r²SCAN gives In$_4$Ga$_2$N$_3$As$_3$ (space group P3m1) (+1.5% (0001) biaxial strain) a cell length a of 3.850 angstrom, a lattice parameter c of 18.99 angstrom, a D$_{calc}$ of 5.895 g/cm³, a nearest-neighbor distance averaged over all atoms of 2.270 angstrom, a d$_{min}$(As–first shell) of 2.393 angstrom and a longest As bond length in the first coordination shell of 2.669 angstrom.
GGA-PBEsol predicts that LaCo$_2$P (space group Cmmm) (moments aligned ferromagnetically) has a cell length a of 3.761 angstrom, a b of 16.87 angstrom, a lattice parameter c of 3.920 angstrom, a D$_{calc}$ of 7.688 g/cm³ and a nearest-neighbor distance averaged over all atoms of 2.436 angstrom.